Q: What does r2SCAN on HSE06 geometries give for Si-site Ge adjacent to Si-site vanadium in 4H-SiC (P6$_{3}$mc, no. 186) (4H polytype, charge 0, spin 1/2, on the hexagonal site of Si and the quasi-cubic site of Si, about Cs symmetry, nucleus: Ge with 4 C at 1.95 to 1.97 Å, part of the defect, 3.14 Å from the atom with the most spin)?
A: The quadrupole coupling eQVzz/h of ⁷³Ge is -7.64 MHz and the net spin on the atom (in its Voronoi cell) is -0.001 electrons.

Task: estimate the r2SCAN+rVV10 result for polar orthorhombic (Pca21) Hf0.5Zr0.5O2 with Na on 6.25% of the cation sites and compensating vacancies on 4.69% of the O sites (stress-free, one quasi-random Hf15Zr15Na2O61 cell).
Answer: density 7.817 g/cm³ and effective polar phonon frequency 267 cm-1

Task: estimate the optB86b-vdW on r2SCAN geometries result for Ag diffusion by exchange with a vacancy in V$_{2}$AlC (P6$_{3}$/mmc, no. 194) (on the Al sublattice, in a pair with one Al vacancy) (remark: not checked against measurements; activation energies built on it missed their lab check).
Answer: migration barrier (within the (001) plane) 0.74 eV and top of the highest hop in which the guest moves (above the lowest guest-vacancy pair) 0.71 eV

Q: What does harmonic transition-state theory on RPBE//rev-vdW-DF2 give for breakdown of Ru(CH$_{2}$CHCHCH$_{2}$)(CO)$_{3}$* into Ru(CO)$_{3}$* and CH$_{2}$CHCHCH$_{2}$* on an Ru(0001) surface carrying a preadsorbed O layer of 10.1 atoms per nm² (1.59 nm² surface supercell) (remark: a ligand is bound by another atom than usual; the barrier may be too high, as the path starts above the reactants' lowest state; only an estimate, as no saddle converged; may be too fast, as any rise to the separated fragments isn't counted; the reactant is unbound in this method, so this means little)?
A: The log10 of the forward rate constant in s⁻¹ (200 °C) is 13.0, the log10 of the forward rate constant in s⁻¹ (300 °C) is 13.1 and the log10 of the forward rate constant in s⁻¹ (400 °C) is 13.1.

Task: estimate the r2SCAN result for Mn at the Σ5 (001) twist GB in bcc Mo (segregation site: most compressed Mo, boundary area per solute atom = 0.99 nm²) (remark: this method missed its lab check).
Answer: segregation energy from a substitutional site in bulk Mo (negative if bound) -0.23 eV

Task: estimate the HSE06 + one-dimensional multiphonon theory result for the C$_{O}$–H$_{i}$ center in HfZrO$_{4}$ (Pc, no. 7) (O site, 1 Hf + 2 Zr neighbours at a mean 2.11 Å, net moment 0 μB at charge +3 and 1 μB at charge +2, metastable form at charge +2) (remark: it has rearranged away from the named sites; one charge is never the lowest (negative U); the carrier changes its orbital on the way; from an extrapolated curve; near or past the s-wave limit, so it only shows fast capture; such values missed their lab check badly, and real capture can be far faster).
Answer: direct multiphonon capture cross-section at 300 K (electron capture at charge +3) 9.2e-13 cm², direct multiphonon capture cross-section at 150 K (electron capture at charge +3) 1.9e-12 cm², direct multiphonon capture cross-section at 450 K (electron capture at charge +3) 5.7e-13 cm², direct multiphonon capture coefficient at 300 K (electron capture at charge +3) 8e-06 cm³/s and activation energy of the capture cross-section near 300 K (electron capture at charge +3) -0.03 eV

Q: What does r2SCAN give for an O atom (bonded to 2 In and 1 Ga; 3.91 Å from the defect) at interstitial H (charge -1; as H on metal; nearest metals In at 1.8 Å, In at 2.1 Å, In at 2.8 Å, In at 2.9 Å and In at 3.5 Å) in amorphous indium gallium oxide with an atomic In:Ga ratio of 3:1 (remark: such values missed their lab check; a learned potential made the glass; usually not the lowest form at this charge)?
A: The quadrupole coupling C_Q of ¹⁷O is 5.49 MHz and the field-gradient asymmetry η is 0.11.

Task: estimate the rev-vdW-DF2//r2SCAN+rVV10 result for the etch step *In + *PH2 + HF(g) → *In-F + PH3(g) (HF turning PH2 into PH3; once the site has reacted with 2 HF) on bare (110)-oriented InP substrate (1.47 nm² supercell) (remark: not checked against measurements; a higher saddle may lie on the way; the saddle covers only a later part of the step; the saddle covers only part of the step).
Answer: reverse barrier (from the adsorbed products) 0.53 eV

Task: estimate the RPBE//rev-vdW-DF2 result for Si$_{3}$H$_{8}$(ads) → SiH$_{3}$SiH$_{2}$(ads) + SiH$_{3}$(ads) on NbSi$_{2}$(10-12) (Si termination, I precoverage 5.2 nm⁻²) (1.53 nm² surface supercell) (remark: an adsorbed state may be short-lived; DFT didn't follow the whole path; the reactant is unbound in this method, so this means little).
Answer: activation barrier from the adsorbed reactant 1.30 eV

Task: estimate the r2SCAN result for an O atom (bonded to 3 In; 2.81 Å from the defect) at an O vacancy holding two H (charge 0; as two H on metals; the missing O was bonded to 3 In; nearest metals In at 2.2 Å, In at 2.3 Å, In at 2.4 Å, In at 3.2 Å and In at 3.2 Å) in a-In$_{2}$O$_{3}$ (remark: not checked against measurements; a learned potential made the glass; with the core hole its sign may differ).
Answer: initial-state O 1s binding-energy shift (relative to its element's mean in the defect-free film) -0.10 eV and initial-state O 1s binding-energy shift (relative to the same atom without the defect) 0.30 eV

Q: What does r2SCAN+rVV10 with HSE06 band edges give for the Sc$_{Mg}$ defect in Mg$_{3}$CdTe$_{4}$ (P-43m, no. 215) (alloy with ordered site occupancies, growth conditions best suited to forming the defect, μ_Sc − μ_Sc(elemental) = -2.06 eV, μ_Mg − μ_Mg(elemental) = -1.02 eV) (remark: not checked against measurements)?
A: The formation energy with Fermi level at valence band top (charge +1) is -0.66 eV, the formation energy with Fermi level at valence band top (charge -1) is 4.99 eV and the formation energy with Fermi level in mid gap is 0.71 eV.

Task: estimate the r2SCAN on HSE06 geometries result for the S$_{O}$–S$_{O}$ center in wurtzite ZnO (P6$_{3}$mc, no. 186) (charge +1, spin 1/2, about Cs symmetry, nucleus: Zn with 2 O at 1.89 Å and 2 S at 2.27 Å, 2.27 Å from the atom with the most spin) (remark: this charge is never the stable one; the sign means little, as η is near 1).
Answer: quadrupole coupling eQVzz/h of ⁶⁷Zn -31.4 MHz

Task: estimate the r2SCAN result for a near-interfacial V_Ge center in a HfO$_{2}$-on-Ge(001) stack (4.7 Å into the germanium beneath its HfO$_{2}$-covered top (001) surface (interface 1), position bonded to 4 Ge) (remark: one site in one model; shallow levels aren't counted).
Answer: stable charge with the Fermi level at the VBM of Ge -1 e and stable charge with the Fermi level at the CBM of Ge -2 e

Task: estimate the TASK result for a silicon vacancy (V_Si) near the interface of SiO$_{2}$ with (001)-oriented Si$_{0.75}$Ge$_{0.25}$ coherently strained to silicon (within Si$_{0.75}$Ge$_{0.25}$, 3.5 Å from interface no. 1) (remark: one site in one model; one charge is only metastable; the defect moves or rebonds away from this site; a nearby site is lower; a lower state of another sort isn't counted; the same calculation in HSE06 missed its lab check).
Answer: transition level above valence band of Si0.75Ge0.25 (+2/+1) -0.08 eV

Task: estimate the PBE0-D3(BJ)//ωB97X-D3(BJ) result for the product complex of the gas-phase ligand exchange Rh(Me-amd)(CO)2 + Si2H6 → RhH(CO)2 + CH3NC(CH3)N(CH3)SiH2SiH3 (singlet; Me-amd: N,N'-dimethylacetamidinate) (remark: not checked against measurements).
Answer: enthalpy at 298 K relative to the separated reactants -45.3 kJ/mol

Task: estimate the r2SCAN molecular dynamics result for the recoil ejection of Si from the surface of non-crystalline SiO$_{2}$ with Si-CH$_{3}$ groups at 4.1 per nm² (single trajectory, Si bonded to 4 O atoms of the slab and 5.60 Å lower than the highest atom, given 28.22 eV of kinetic energy along the outward normal, 1.45 nm² supercell, T = 0 K) (remark: a learned potential made the glass).
Answer: gain in potential energy (at 117.99 fs) 23.65 eV and gain in potential energy (at 135.99 fs) 23.47 eV

Task: estimate the r2SCAN+rVV10 result for a dangling bond of N3≡Ga• type near the SiO$_{2}$ interface with both polar faces of GaN (0.7 Å into the GaN from interface 1, the Ga face, (0001), of GaN against SiO2, total charge 0, reaction: among the atoms of Ga-H + H2O, a step that breaks Ga-H and O-H and forms Ga-O, Ga-H and H-H) (remark: one path at one site in one model; a more direct path may be much lower; not checked against measurements).
Answer: forward barrier 0.97 eV and reverse barrier 0.05 eV

Task: estimate the r2SCAN result for interstitial Co in amorphous Si$_{4}$O$_{5}$N$_{2}$ (q = +1, average of the lowest-energy sites of the cells) (remark: this method missed its lab check; a learned potential made the glass).
Answer: distance from Co to its nearest atom 1.89 Å

Q: What does HSE06 give for C on B's site next to interstitial H in BN (F-43m) (charge -1, spin 1/2, about Cs symmetry, nucleus: H with 1 C at 1.03 Å, part of the defect, 1.03 Å from the atom with the most spin) (remark: this charge is never the stable one)?
A: The isotropic ¹H hyperfine coupling a is -9.70 MHz, the axial ¹H hyperfine coupling b (A∥ = a + 2b) is 19.0 MHz, the net spin on the atom (in its Voronoi cell) is 0.012 electrons, the net s spin on the atom (in its PAW sphere) is -0.002 electrons and the net p spin on the atom (in its PAW sphere) is 0.002 electrons.

Q: What does ωB97X-D3(BJ) give for a ligand-transfer intermediate in the gas-phase reaction RuF5 + Al(CH3)2Cl → RuClF4 + Al(CH3)2F (quartet, with both the old and the new bonds)?
A: The entropy at 298 K and 1 bar relative to the separated reactants is -161.1 J/(mol K), the F-Al distance (additional bond between the two reactants) is 1.77 Å, the F-Al Mayer bond order (additional bond between the two reactants) is 0.69, the total Hirshfeld charge on the first reactant's atoms is -0.38 e and the net spin population on the first reactant's atoms is 2.00.

Task: estimate the r2SCAN+rVV10 result for the reaction SiH3CH3(g) → SiH3* + CH3* (dissociative adsorption; SiH3 goes to the Sn atom and CH3 to the Ge atom) at neighbouring atoms of two dimers in one row (bare Ge and bare Sn) on Ge(001)-(2×1):H surface, apart from the reacting sites (surface cell area 2.56 nm²).
Answer: length of the new Si-Sn bond in the product 2.58 Å and length of the new C-Ge bond in the product 1.97 Å

Q: What does LAK on r2SCAN geometries give for an O atom (bonded to 1 Ga and 2 Zn; 3.09 Å from the defect) at an O vacancy (charge +2; the missing O was bonded to 2 Ga and 1 Zn; nearest metals Ga at 2.0 Å, Ga at 2.1 Å, Zn at 2.5 Å, Ga at 3.3 Å and Ga at 3.4 Å) in amorphous gallium zinc oxide with an atomic Ga:Zn ratio of 1:1 (remark: such values missed their lab check; a learned potential made the glass)?
A: The quadrupole coupling C_Q of ¹⁷O is -2.40 MHz.

Task: estimate the r2SCAN result for N substituting for Te at the Cd core of a 30° Shockley partial in CdTe (F-43m, no. 216) (Burgers vector 1/6⟨112⟩, line along ⟨110⟩, glide plane (111), core structure: glide set, unreconstructed, one defect per 18.5 Å of line).
Answer: distance from N to its nearest atom (at the core, charge -1) 2.12 Å, Löwdin charge of N (at the core, charge -1) -1.54 e, distance of its best site from the core's centre (charge -1) 2.9 Å and excess Voronoi volume of its best site in the clean core (charge -1) -1.3 %

Q: What does optB88-vdW//rev-vdW-DF2 give for the splitting of surface-bound SiH$_{2}$I$_{2}$ into adsorbed SiH$_{2}$I and one iodine adatom on the silicon-terminated (10-12) face of TaSi$_{2}$ precovered with 7.9 bromine atoms per square nanometer (1.53 nm² surface supercell) (remark: the same calculation in rev-vdW-DF2 missed its lab check on clean surfaces' barriers; the layer has a lower arrangement that the search missed; the surface itself rearranges; the layer rearranges into a higher form than its reference, and a lower one may exist; may include a further rebuilding of the surface; only an estimate, as no saddle converged; it binds differently on the clean surface)?
A: The energy of the transition state less that on the clean surface, both relative to the gas is 2.90 eV.